Calculations on the H-transfer step from adsorbed CH$_2$CHCCH$_2$ to the Rh(111) surface, CH$_2$CHCCH$_2$* → CH$_2$CCHCH* + H* with r²SCAN+rVV10//rev-vdW-DF2 (remark: the same calculation in rev-vdW-DF2 missed its lab check; the slab's lower magnetic state isn't used) yield an activation energy from the adsorbed reactant of 0.38 eV.